Computed values

When a neutral Se vacancy in a sheet of WSSe (36-atom cell) is calculated with GGA-PBEsol (remark: doubtful), the electron affinity χ is 3.90 eV.